Computed values

Calculations on an In atom (bonded to 6 O; 3.49 Å from the defect) at an O vacancy holding one H (charge -1; as H on metal; the missing O was bonded to 2 In and 1 Ga; nearest metals In at 1.9 Å, In at 2.1 Å, Ga at 2.4 Å, Ga at 3.3 Å and Ga at 3.4 Å) in amorphous In-Ga-Zn oxide (In:Ga:Zn = 3:2:1) with r2SCAN (remark: not checked against measurements; a learned potential made the glass; it may ionize in a larger cell; metals trap two of the electrons, and in HSE06 such forms are almost never as stable as charge +1; without the cell's charged background, about 0.2 eV higher per unit of positive charge; with the core hole its sign may differ) yield an initial-state In 1s binding-energy shift (relative to its element's mean in the defect-free film) of -0.34 eV and an initial-state In 1s binding-energy shift (relative to the same atom without the defect) of -0.21 eV.
Calculations on an In atom (bonded to 5 O; 3.47 Å from the defect) at interstitial H (charge -1; as a hydroxyl; nearest metals In at 2.4 Å, In at 2.5 Å, In at 2.7 Å, In at 2.9 Å and In at 2.9 Å) in amorphous In2O3 with r2SCAN (remark: not checked against measurements; a learned potential made the glass; it may ionize in a larger cell; metals trap two of the electrons, and in HSE06 such forms are almost never as stable as charge +1; includes a lasting rearrangement of the glass; without the cell's charged background, about 0.2 eV higher per unit of positive charge; with the core hole its sign may differ) yield an initial-state In 1s binding-energy shift (relative to its element's mean in the defect-free film) of 0.51 eV and an initial-state In 1s binding-energy shift (relative to the same atom without the defect) of 0.07 eV.